DFT results

Ga2(NH2)F5 (space group C2) by derived from HSE06, and from the study of self-trapping (r2SCAN, with the carrier's self-interaction removed), with any spin-orbit correction -> calculated band gap, with any spin-orbit shift, less the depth of the self-trapped hole's level 2.19 eV
LiSc12N6H11F30 (space group P1) by derived from HSE06, and from the study of self-trapping (r2SCAN, with the carrier's self-interaction removed), with any spin-orbit correction -> calculated band gap, with any spin-orbit shift, less the depth of the self-trapped hole's level 1.81 eV
Mo2Ca3O9 (space group Pnma) by derived from HSE06, and from the study of self-trapping (r2SCAN, with the carrier's self-interaction removed), with any spin-orbit correction -> calculated band gap, with any spin-orbit shift, less the depth of the self-trapped hole's level 2.78 eV
Na8GaAl4HSi6BO26F (space group P1) by derived from HSE06, and from the study of self-trapping (r2SCAN, with the carrier's self-interaction removed), with any spin-orbit correction -> calculated band gap, with any spin-orbit shift, less the depth of the self-trapped hole's level 1.58 eV
BaGe4O9 (space group C2) by derived from HSE06, and from the study of self-trapping (r2SCAN, with the carrier's self-interaction removed), with any spin-orbit correction -> calculated band gap, with any spin-orbit shift, less the depth of the self-trapped hole's level 2.40 eV
Li29MgZnO(CN2)15(NH2) (space group P1) by derived from HSE06, and from the study of self-trapping (r2SCAN+rVV10, with the carrier's self-interaction removed), with any spin-orbit correction -> calculated band gap, with any spin-orbit shift, less the depth of the self-trapped hole's level 3.35 eV
MgS2O3 (space group Pnma) by derived from HSE06, and from the study of self-trapping (r2SCAN, with the carrier's self-interaction removed), with any spin-orbit correction -> calculated band gap, with any spin-orbit shift, less the depth of the self-trapped hole's level 3.14 eV
Si3S5 (space group P-1) by derived from HSE06, and from the study of self-trapping (r2SCAN+rVV10, with the carrier's self-interaction removed), with any spin-orbit correction -> calculated band gap, with any spin-orbit shift, less the depth of the self-trapped hole's level 1.70 eV